monoclinic Rb2Mo3AuAs3 (space group P21/m, monoclinic) | HSE | calculated E_g 0.00 eV